1. α-cristobalite SiO2(101) surface with 4.9 single silanol groups per nm², intact adsorbed GeF4, coverage 0.61 per nm²: r2SCAN on r2SCAN+rVV10 geometries (remark: at best metastable, as a reacted form is lower) adsorbate-induced vacuum level shift relative to the adsorbate-free surface 0.47 eV